At the PET-MAD-S 1.6 (machine-learned potential) level, Ru$_{2}$SnSeS$_{2}$ (Pc) shows a G$_{Hill}$ of 81.11 GPa, an E$_{VRH}$ of 198.5 GPa, a Poisson's ratio (Voigt–Reuss–Hill average) of 0.224, a polycrystalline P-wave velocity of 5.638 km/s, a speed of sound (shear waves, polycrystal) of 3.363 km/s and a θ$_{D}$^el of 423.6 K.

According to MACE-MPA-0+D3(BJ) (machine-learned potential), spinel ZnSc$_{2}$O$_{4}$ has a G$_{Hill}$ of 71.89 GPa, an E$_{VRH}$ of 188.9 GPa, a C11 of 237.9 GPa, a C12 of 135.2 GPa, a C44 of 90.05 GPa and a highest phonon frequency at q = 0 for the cell used in the calculation of 618.8 1/cm.